According to PBEsol ΔSCF on r2SCAN+rVV10 geometries, a Si atom (in C4H10NSi; bonded to N, and to 3 Ir of the surface) of reacted SiH3(NEt2) (split into C4H10NSi (on Ir) and 3 × H (on Ir)) on clean (111) surface of iridium (θ = 0.98 nm⁻²) (remark: its lab check passed, but had no case like this; other products may be lower) has a core-level Si 2p3/2 binding energy (from the Fermi level, calibrated to one measured line) of 99.84 eV.

At the GGA-PBEsol level, polar orthorhombic (Pca21) ZrO2 with Lu on 6.25% of the cation sites and compensating vacancies on 1.56% of the O sites (stress-free, one quasi-random Zr30Lu2O63 cell) (remark: not checked against measurements) shows a lattice constant a of 5.261 Å, a lattice constant b of 5.061 Å and a lattice constant c of 5.094 Å.

According to LDA, an antiparallel-stacked heterobilayer of ZrS₂ atop GaSe with the stacking sequence AbbA CbA (atomic planes listed from the bottom, A/B/C for anions, layers strained to share one in-plane unit cell) (remark: not checked against measurements) has an energy relative to AbbA BaC stacking of -22.08 meV per unit cell, an interlayer spacing between the facing atomic planes of 2.878 Å, an electrostatic potential step (vacuum above minus below) of -108.7 mV, an interlayer shear mode of rigid layers of 19.3 cm-1 and an interlayer breathing mode of rigid layers of 35.6 cm-1.

According to HSE06 on r2SCAN geometries, the APB on (110) in ZnSe [F4̄3m] (offset in-plane from the ideal structure, free-hole density nh = 2×10²⁰/cm³) (remark: not checked against measurements; the cell has little or no gap) has a fault energy of 1903 mJ/m².

At the HSE06-D3(BJ)//r2SCAN+rVV10 level, the reaction Si3H8(g) + H* → SiH3* + Si2H6(g) (exchange with a surface group; the molecule's Si atom gives one of its own H atoms to the leaving group, and takes the surface's) at a surface Si atom on Si₀.₅Ge₀.₅(001)-2×1 with H surface coverage, in-plane lattice constant fixed to that of Si (ε = −2.0%) (2.36 nm² surface cell) (remark: not checked against measurements; one random arrangement of the alloy) shows an adsorption energy before reaction (negative if bound) of -0.68 eV, a reaction energy (from the separated reactants to the separated products) of -0.33 eV, a reaction energy (from the separated reactants to the adsorbed products, before desorption) of -0.64 eV and a desorption energy of the gaseous product of 0.30 eV.

At the transition-state theory on optB88-vdW//r2SCAN+rVV10 level, the reaction O-H* + MoCl5 → O-MoCl4* + HCl at a full inhibitor layer of (tert-butyl)(dimethylamino)dimethylsilane (bound by SiMe2(tBu)(NMe2) + H* → SiC6H15* + C2H7N; 2.1 per nm²), less one molecule per cell, on a-SiO₂ with a surface OH coverage of 4.1 per nm² (1.45 nm² supercell, gas pressure 10 Pa) (remark: not checked against measurements; one patch of a glass that a learned potential made; the slab has a lower form; with estimated vibrations) shows a log10 of the net rate per site in s⁻¹, ignoring competing reactions (250 °C) of 0.0, a log10 of the net rate per site in s⁻¹, ignoring competing reactions (400 °C) of -0.2 and a log10 of the net rate per site in s⁻¹, ignoring competing reactions (550 °C) of -0.3.

According to HSE06 on r2SCAN geometries, an O atom (bonded to 1 Ga and 2 Zn; 3.81 Å from the defect) at an O vacancy (charge +2; the missing O was bonded to 1 In, 2 Ga and 1 Zn; nearest metals Ga at 2.1 Å, Ga at 2.2 Å, In at 2.5 Å, Zn at 2.8 Å and Ga at 3.7 Å) in amorphous InGaZnO4 of low density (5.53 g/cm³) (remark: such values missed their lab check; a learned potential made the glass; the sign means little, as η is near 1) has a quadrupole coupling C_Q of ¹⁷O of 4.32 MHz.

At the scalar-relativistic Hartree-Fock level, the Mo + Ir system (two neutral atoms in free space) (state: lowest found, energy reference: free atoms) (remark: not checked against measurements; lacks spin-orbit coupling, which matters here) shows an interaction energy (1.8 Å apart) of 5.576 eV and an interaction energy (2 Å apart) of 2.956 eV.

At the r2SCAN on r2SCAN+rVV10 geometries level, the reaction Si-O + NH3 → Si-NH2 + H-O of one molecule with one Si-O bond in amorphous silicon oxycarbide with 9% C and no H (modelled as Si42C10O64) (at one 1.67 Å bond picked for a low transition state, with the attacked Si bonded to 4 O, and the leaving O to 2 Si at an angle of 158° to the bond) (remark: the same calculation in r2SCAN+rVV10 missed its lab check on reaction energies; the glass is a bond-switching model) shows a reaction energy (from the free gas and the empty glass, negative if favourable) of -0.54 eV.

According to r2SCAN+rVV10, the band of the O-H stretch of OH bonded to two Hf (the lower in wavenumber of 2 such; one mode per cell) at the reacting site after the step O-HfCl3* + H2O → O-HfCl2(OH)* + HCl (earlier: HfCl4 binds at O-H and loses Cl as HCl) on hydroxylated (1̄11) surface of monoclinic HfO₂ with 2.3 terminal OH/nm² and 2.3 bridging OH/nm² (cell area 1.3 nm²) (remark: such values missed their lab check in r2SCAN+rVV10; the product may have lower forms) has a harmonic wavenumber of 3730 cm-1, an anharmonic wavenumber (Morse estimate) of 3542 cm-1 and a harmonic wavenumber with D in place of H of 2713 cm-1.

At the rev-vdW-DF2 level, the reaction Ru(tmm)(CO)3* → Ru(CH2C(CH)CH2)(CO)3* + H* on Ru(10-11) (tmm: trimethylenemethane) shows a C-H distance in the transition state (breaking bond) of 1.67 Å, a magnitude of the transition state's imaginary frequency (rigid slab) of 896 cm-1, a net Bader charge on the adsorbate in the transition state of -1.43 e and a zero-point correction to the forward barrier of -0.18 eV.

At the ωB97M-V//ωB97X-D3(BJ) level, dissociative ionization of gaseous MnCl(CO)₂ into Mn(CO)₂ + Cl⁺ + 2 e⁻ by electron impact (remark: not checked against measurements) shows a thermochemical threshold energy at 0 K of 17.50 eV.

According to ωB97M-V//ωB97X-D3(BJ), the reaction RhO₂⁺(g) → RhO(g) + O⁺(g) (remark: not checked against measurements; unsure, as CCSD(T) disagrees; the double hybrid and the other functionals disagree; spin-contaminated) has a dissociation energy at 0 K of 7.56 eV.

At the PBEsol on HSE06 geometries level, the Hᵢ–C(O) center in monoclinic ZrO₂ [P2₁/c] (charge 0, spin 1/2, on the O site with 3 Zr at a mean 2.09 Å, about C1 symmetry, nucleus: Zr with 6 O at 2.10 to 2.24 Å, 1 C at 2.21 Å and 1 H at 2.25 Å, 2.21 Å from the atom with the most spin) (remark: this charge is never the stable one) shows a net spin on the atom (in its Voronoi cell) of 0.017 electrons.

At the harmonic transition-state theory on RPBE//rev-vdW-DF2 level, the reaction CNH* → NH* + C* on Si-terminated TiSi(210) (axes b < c < a) (remark: the surface itself rearranges) shows a log10 of the backward rate constant in s⁻¹ (300 °C, per site at unit coverages) of -1.3.

At the r2SCAN+rVV10 level, Ca/O co-substituted wurtzite Al₀.₇₅Sc₀.₂₅N (4.17% of cation sites Ca, 4.17% of anion sites O) (zero external stress, random alloy modelled by one Al₃₄Sc₁₂Ca₂N₄₆O₂ SQS) shows an effective coordination number of N of 3.7, a mean bond length of N of 1.934 Å, an effective coordination number of O of 3.2 and a mean bond length of O of 1.892 Å.

According to rev-vdW-DF2, CCHCHCHC(C)CC adsorbed on Mo(321) has a net Bader charge on the adsorbate of -3.48 e, a work function change on adsorption (one adsorbate per 1.11 nm²) of -0.15 eV and a highest harmonic wavenumber of the adsorbate of 3034 cm-1.

According to r2SCAN+rVV10, wurtzite AlN with 4.17% of the anions replaced by As (single-domain configuration, supercell of Al₄₈N₄₆As₂, σij = 0 for all components) (remark: not checked against measurements) has a piezoelectric constant e33 of 1.42 C/m², a piezoelectric constant e31 of -0.51 C/m², a piezoelectric constant e15 of -0.29 C/m² and a piezoelectric constant e31,f of a clamped film of -0.89 C/m².

According to ωB97X-D3(BJ), gaseous (CF3)2C=CH2⁻ (doublet, anion of: hexafluoroisobutene) has a C-H bond length of 1.081 Å, a shortest C-C bond length of 1.426 Å, a longest C-C bond length of 1.454 Å, a shortest C-F bond length of 1.363 Å and a longest C-F bond length of 1.398 Å.

According to harmonic transition-state theory on RPBE//rev-vdW-DF2, the reaction MoO(NH3)Cl4* → MoO(HCl)(NH2)Cl3* on Mo/N-terminated β-Mo2N(001) (remark: a lower minimum than the products' lies just after the saddle) has a log10 of the backward rate constant in s⁻¹ (300 °C) of 5.7.

According to r2SCAN+rVV10, the etch step (*N)2GeF2 + H2O(g) → (*N)GeF2(OH) + *NH (H2O breaking the Ge-N back bond; once the site has reacted with 1 HF; Ge in place of the reacting Si atom; the site also has a dative bond to *NH2) on (0001) face of beta-Si₃N₄ carrying 6.0 NH₂ and 6.0 NH groups per square nanometer (1.50 nm² surface cell) (remark: charges from the smooth valence density) has a total Bader charge of the atoms that came from the gas (at the transition state) of -0.09 e and a total Bader charge of the atoms that came from the gas (with the products adsorbed) of -0.21 e.

At the DD-PBE0 level, fluorine substituting for oxygen in amorphous indium gallium zinc oxide (In:Ga:Zn = 2:1:2) (on a fourfold-coordinated O site with Zn (1.93, 1.93 Å) and In (2.16, 2.22 Å) neighbors in the defect-free host) (remark: a learned potential made the glass; not checked against measurements; one site in one model) shows a reaction energy of filling the O vacancy (negative if favourable) (from ½F2, charge 0 when empty and +1 when filled, Fermi level at the conduction band minimum) of -4.26 eV and a reaction energy of filling the O vacancy (negative if favourable) (from ½F2, charge +2 when empty and +1 when filled, Fermi level at the conduction band minimum) of -5.22 eV.

At the r2SCAN molecular dynamics level, a primary Mg recoil in MgO [Fm3̄m] (PKA bonded to 6 O, 184-atom supercell, T = 0 K, recoil about 3° off [211] and 37° from the direction to a bonded neighbor, impact parameter 1.1 Å with the O atom 3.5 Å ahead) (remark: not checked against measurements) shows an energy stored in the relaxed damage (after a recoil of 56.3 eV) of 10.05 eV and an energy stored in the relaxed damage (after a recoil of 61.6 eV) of 18.71 eV.

At the optB88-vdW//r2SCAN+rVV10 level, the reaction Ru(tmm)(CO)3 → Ru(tmm)(CO)2* + CO* (Ru(tmm)(CO)3 = tricarbonyl(trimethylenemethane)ruthenium) at a full inhibitor layer of acetylacetone (enol) (bound by Hacac → C5H7O2* + H*; 2.6 per nm²) on bare C54-TiSi2(001) (1.57 nm² cell) (remark: not checked against measurements; a higher saddle may lie on the way; from a constrained structure, not a true saddle; the inhibitors move aside, over an unknown barrier; the slab has a lower form) shows a transition-state energy (relative to the separated reactants) of 1.85 eV, an activation barrier (from the adsorbed state) of 2.49 eV and a shift of the transition-state energy by the inhibitor (inhibited less uninhibited surface, each at its best site) of 4.03 eV.

According to HSE, interstitial Cr in tetragonal PbTiO3 [P4mm] (remark: a lower state may be missing; a less sure level; this method missed its lab check on levels) has a zero phonon line (electron capture at charge +3) of 2.32 eV, a relaxation energy (electron capture at charge +3) of 0.59 eV, a mean phonon energy (electron capture at charge +3) of 62 meV, a lower bound on the Huang Rhys factor (electron capture at charge +3) of 9.6, a classical barrier to nonradiative capture (electron capture at charge +3) of 1.26 eV and an emission peak if radiative (electron capture at charge +3) of 1.73 eV.

According to r2SCAN+rVV10//rev-vdW-DF2, H₂/CoSi(100) with mixed Co/Si termination (remark: the same calculation in rev-vdW-DF2 missed its lab check; the slab's lower magnetic state isn't used) has an adsorption energy (negative if bound) of -0.83 eV.

At the r2SCAN-D4//ωB97X-D3(BJ) level, MoO₂ClI → MoO₂Cl + I (gas phase) (remark: not checked against measurements) shows a bond dissociation energy at 0 K of 3.02 eV.

According to CCSD(T)//PBE0-D3(BJ), the gas-phase reaction PH2(tBu) → PH3 + Me2C=CH2 (remark: not checked against measurements) has an activation enthalpy at 298 K (one step) of 274.1 kJ/mol.

According to RPBE//rev-vdW-DF2, the (021) face of ZrSi₂ [Cmcm] (outer planes as cut: Si/Zr/Zr/Si at depths of 0.0/0.7/0.9/1.6 Å, axes: 3.7 × 14.8 × 3.7 Å) (remark: not checked against measurements) has a work function of 3.7 eV. Experiment gives ZrSi2 (Cmcm) a work function of 3.95 eV.

At the rev-vdW-DF2//r2SCAN+rVV10 level, thiophene adsorbed on bare anatase TiO2(101) (non-dissociative adsorption, θ = 0.86 nm⁻²) (remark: not checked against measurements) shows an adsorption energy (negative if bound) of -0.56 eV.

According to r²SCAN, Pca2₁ ZrO₂ with 25% Sn on the cation sites (zero external stress, random alloy modelled by one Zr₂₄Sn₈O₆₄ SQS) (remark: not checked against measurements; uncertain, as one strain is very soft) has a Hill bulk modulus of 96 GPa and a Hill shear modulus of 70 GPa.

At the ωB97M-V//ωB97X-D3(BJ) level, the gas-phase ion-pair formation e⁻ + NbMe2 → NbMe⁺ + CH3⁻ + e⁻ (remark: not checked against measurements) shows a thermochemical threshold energy at 0 K of 9.36 eV.